{"formula": "SnAgSc", "sg": "Imm2", "case": "constrained to the ScAgGa lattice", "xc": "PET-OMat-S (machine-learned potential)", "highest Gamma-point phonon wavenumber of the calculated cell [cm^-1]": 260.8}
{"formula": "Ir3PtCu4", "sg": "P4/mmm", "xc": "PET-OMAD-S (machine-learned potential)", "E_form [eV/atom]": 0.2}
{"formula": "MoHf₂SiC₄", "sg": "P3m1", "case": "ε = +2.25% along [11̄00], all other strain components zero", "xc": "PBEsol", "remark": "without LO-TO splitting", "ω_max(Γ) [cm^-1]": 750}
{"formula": "NbCo", "sg": "P4/mmm", "xc": "HSE06", "computed electronic band gap [eV]": 0.0}